Formula & Symmetry & Theory & Minimum direct energy gap less the fundamental gap with the dielectric-dependent hybrid DD-r²SCANH [eV] \\
\hline
perovskite BaZrS3 & Pnma & DD-r2SCANH with spin-orbit coupling & 0.00 \\
In$_4$Sb$_2$S$_9$ & #165 & DD-r2SCANH with spin-orbit coupling & 0.08 \\
W$_2$O$_3$(BO$_3$)$_2$ & #167 & DD-r2SCANH with spin-orbit coupling & 0.09 \\
LiCuSiS$_3$ & #9 & DD-r2SCANH with spin-orbit coupling & 0.07 \\
Al$_2$WO$_6$ & #150 & DD-r2SCANH with spin-orbit coupling & 0.00 \\
delafossite CuInO$_2$ & - & DD-r2SCANH with spin-orbit coupling & 0.93 \\
BaSr$_2$Ca$_2$Si$_2$N$_6$ & #15 & DD-r2SCANH with spin-orbit coupling & 0.12 \\
LaBe$_3$H$_9$ & #20 & DD-r2SCANH with spin-orbit coupling & 0.16 \\
ZnGa$_4$As$_4$Te & #82 & DD-r2SCANH with spin-orbit coupling & 0.00 \\
Zn$_5$S$_3$F$_4$ & #18 & DD-r2SCANH with spin-orbit coupling & 0.00 \\
RbIrSe$_2$ & #166 & DD-r2SCANH with spin-orbit coupling & 0.15 \\
Cs$_2$BaCaH$_6$ & #225 & DD-r2SCANH with spin-orbit coupling & 0.00 \\